{"formula": "zinc-blende AlP", "sg": "F-43m", "case": "+1.5% shear strain between [110] and [001]", "xc": "PBEsol", "mean NN distance [Å]": 2.365, "shortest center-to-vertex distance in the P coordination polyhedron [Å]": 2.365, "longest P bond length in the first coordination shell [Å]": 2.378}
{"formula": "hexagonal SnCu", "sg": "No. 191", "case": "+2.4% biaxial strain in the (0001) plane, other dimensions held", "xc": "PBEsol", "mean NN distance [Å]": 2.749, "shortest center-to-vertex distance in the Sn coordination polyhedron [Å]": 2.738, "longest Sn bond length in the first coordination shell [Å]": 3.162}
{"formula": "tetragonal Hf3PbSr2O9", "sg": "No. 123", "case": "+3.6% shear strain between [100] and [001]", "xc": "PBE", "mean NN distance [Å]": 2.230, "shortest center-to-vertex distance in the Hf coordination polyhedron [Å]": 2.065, "longest Hf bond length in the first coordination shell [Å]": 2.083}
{"formula": "monoclinic Nb4Ti4C5", "sg": "No. 8", "case": "+3.6% biaxial strain in the (001) plane, other dimensions held", "xc": "PBEsol", "mean NN distance [Å]": 2.153, "shortest center-to-vertex distance in the Ti coordination polyhedron [Å]": 2.123, "longest Ti bond length in the first coordination shell [Å]": 2.220}
{"formula": "trigonal MoTiN2", "sg": "No. 164", "case": "+3% uniaxial strain along [1-100], other dimensions held", "xc": "PBE", "mean NN distance [Å]": 2.164, "shortest center-to-vertex distance in the N coordination polyhedron [Å]": 2.149, "longest N bond length in the first coordination shell [Å]": 2.218}
{"formula": "Sn", "sg": "Ia-3", "case": "+2% uniaxial strain along [001], other dimensions held", "xc": "PBEsol", "mean NN distance [Å]": 2.857, "shortest center-to-vertex distance in the Sn coordination polyhedron [Å]": 2.857, "longest Sn bond length in the first coordination shell [Å]": 2.875}
{"formula": "trigonal GaIn5N6", "sg": "No. 156", "case": "+1% uniaxial strain along [0001], other dimensions held", "xc": "PBE", "mean NN distance [Å]": 2.132, "shortest center-to-vertex distance in the In coordination polyhedron [Å]": 2.167, "longest In bond length in the first coordination shell [Å]": 2.218}
{"formula": "Hf6O", "sg": "P-31c", "case": "+2% biaxial strain in the (0001) plane, other dimensions held", "xc": "r2SCAN", "mean NN distance [Å]": 2.286, "shortest center-to-vertex distance in the O coordination polyhedron [Å]": 2.286, "longest O bond length in the first coordination shell [Å]": 2.286}